compound, system, theory, remark, result
amorphous In-Zn oxide (In:Zn = 1:5), H that isn't a hydroxyl's at an O vacancy holding one H (charge 0; with one electron trapped on metals), LAK on r2SCAN geometries, not checked against measurements; a learned potential made the glass; such forms are almost never the stable ones; most sites may ionize in a larger cell; some sites aren't minima in HSE06; some sites have a separate and much higher structure than the next lower charge's, mean ¹H A_iso over 9 sites 59 MHz; lowest isotropic hyperfine constant of ¹H across 9 sites 2.0 MHz; maximum ¹H Fermi contact term among 9 sites 121 MHz; 1σ(A_iso) for ¹H over 9 sites 40 MHz
a-Ga-Zn-O (cation ratio Ga:Zn = 1:5), "H atom (neighbours Ga at 1.61 Å (which has 3 O), Zn at 1.92 Å (3 O); nearest O at 2.77 and 2.78 Å) at an O vacancy holding one H (charge 0; as H on metal; the missing O was bonded to 2 Ga and 1 Zn; nearest metals Ga at 1.7 Å, Zn at 2.0 Å, Ga at 2.9 Å, Zn at 3.0 Å and Zn at 3.3 Å)", HSE06 on r2SCAN geometries, not checked against measurements; a learned potential made the glass; it may ionize in a larger cell; this form is never the stable one in HSE06, isotropic hyperfine coupling a_iso(¹H) 16.3 MHz; principal value of A(¹H) with the smallest magnitude 14.0 MHz; ¹H hyperfine coupling tensor principal component (intermediate in magnitude) 14.3 MHz; principal hyperfine parameter Aii of ¹H (largest in magnitude) 20.4 MHz
low-density a-InGaZnO4 (ρ = 5.53 g/cm³), H that isn't a hydroxyl's at an O vacancy holding one H (charge 0; with one electron trapped on metals), HSE06 on r2SCAN geometries, not checked against measurements; a learned potential made the glass; such forms are almost never the stable ones; most sites may ionize in a larger cell; some sites aren't minima in HSE06, "mean isotropic hyperfine coupling constant of ¹H over the 6 sites bonded to 1 In and 1 Zn 92 MHz; isotropic ¹H hfcc, average of the 3 sites where it's bound to 2 Zn 115 MHz"
a-In-Ga-O (cation ratio In:Ga = 3:1), H that isn't a hydroxyl's at an O vacancy holding one H (charge 0; with one electron trapped on metals), HSE06 on r2SCAN geometries, not checked against measurements; a learned potential made the glass; such forms are almost never the stable ones; some sites may ionize in a larger cell, mean ¹H A_iso over 6 sites 26 MHz; lowest isotropic hyperfine constant of ¹H across 6 sites 2.0 MHz; maximum ¹H Fermi contact term among 6 sites 79 MHz; 1σ(A_iso) for ¹H over 6 sites 28 MHz
a-In-Ga-O (cation ratio In:Ga = 1:2), "H atom (neighbours Ga at 1.63 Å (which has 3 O), In at 2.27 Å (5 O); nearest O at 2.63 and 2.65 Å) at an O vacancy holding one H (charge 0; as H on metal; the missing O was bonded to 3 Ga; nearest metals Ga at 1.6 Å, Ga at 1.9 Å, Ga at 2.3 Å, In at 3.3 Å and In at 3.7 Å)", r2SCAN, not checked against measurements; a learned potential made the glass; it may ionize in a larger cell; this form is never the stable one in HSE06, isotropic hyperfine coupling a_iso(¹H) 174 MHz; principal value of A(¹H) with the smallest magnitude 170 MHz; ¹H hyperfine coupling tensor principal component (intermediate in magnitude) 173 MHz; principal hyperfine parameter Aii of ¹H (largest in magnitude) 180 MHz
amorphous In2O3, "H atom (neighbours In at 1.92 Å (which has 5 O), In at 2.11 Å (5 O); nearest O at 2.65 and 2.67 Å) at an O vacancy holding one H (charge 0; as H on metal; the missing O was bonded to 4 In; nearest metals In at 2.4 Å, In at 2.5 Å, In at 2.5 Å, In at 2.5 Å and In at 2.6 Å)", HSE06 on r2SCAN geometries, not checked against measurements; a learned potential made the glass; it may ionize in a larger cell; this form is never the stable one in HSE06, isotropic hyperfine coupling a_iso(¹H) 73 MHz; principal value of A(¹H) with the smallest magnitude 70.1 MHz; ¹H hyperfine coupling tensor principal component (intermediate in magnitude) 70.8 MHz; principal hyperfine parameter Aii of ¹H (largest in magnitude) 78.1 MHz
amorphous InGaZnO_x (In/Ga/Zn molar ratio 1/3/2), "H atom (neighbours In at 1.80 Å (which has 4 O), Zn at 2.13 Å (4 O); nearest O at 2.49 and 2.62 Å) at an O vacancy with one H 2.4 Å away (charge 0; as H on metal; the missing O was bonded to 2 In, 1 Ga and 1 Zn; the metals nearest to the vacant site are In at 2.0 Å, In at 2.1 Å, Ga at 2.2 Å, Zn at 2.5 Å and Zn at 3.6 Å)", HSE06 on r2SCAN geometries, not checked against measurements; a learned potential made the glass; this form is never the stable one in HSE06, isotropic hyperfine coupling a_iso(¹H) 23.6 MHz; principal value of A(¹H) with the smallest magnitude 20.4 MHz; ¹H hyperfine coupling tensor principal component (intermediate in magnitude) 21.1 MHz; principal hyperfine parameter Aii of ¹H (largest in magnitude) 29.2 MHz
amorphous In-Ga-Zn oxide (In:Ga:Zn = 5:1:6), "H atom (neighbours In at 1.78 Å (which has 4 O); nearest O at 2.45 and 2.47 Å) at an O vacancy with one H 2.7 Å away (charge 0; as H on metal; the missing O was bonded to 2 In and 2 Zn; the metals nearest to the vacant site are In at 2.0 Å, Zn at 2.0 Å, In at 2.2 Å, Zn at 2.7 Å and Ga at 3.6 Å)", r2SCAN, not checked against measurements; a learned potential made the glass; this form is never the stable one in HSE06, isotropic hyperfine coupling a_iso(¹H) 69.9 MHz; principal value of A(¹H) with the smallest magnitude 68.7 MHz; ¹H hyperfine coupling tensor principal component (intermediate in magnitude) 69.0 MHz; principal hyperfine parameter Aii of ¹H (largest in magnitude) 71.9 MHz
amorphous In-Ga-Zn oxide (In:Ga:Zn = 5:1:3), "H atom (neighbours In at 1.84 Å (which has 4 O), In at 1.91 Å (5 O); nearest O at 2.52 and 2.77 Å) at an O vacancy with one H 2.4 Å away (charge 0; as H on metal; the missing O was bonded to 2 In, 1 Ga and 1 Zn; the metals nearest to the vacant site are In at 2.0 Å, In at 2.0 Å, In at 2.6 Å, In at 3.3 Å and Ga at 3.5 Å)", r2SCAN, not checked against measurements; a learned potential made the glass; the structure isn't a minimum in HSE06; it may ionize in a larger cell; this form is never the stable one in HSE06, isotropic hyperfine coupling a_iso(¹H) 31.3 MHz; principal value of A(¹H) with the smallest magnitude 29.9 MHz; ¹H hyperfine coupling tensor principal component (intermediate in magnitude) 30.2 MHz; principal hyperfine parameter Aii of ¹H (largest in magnitude) 33.7 MHz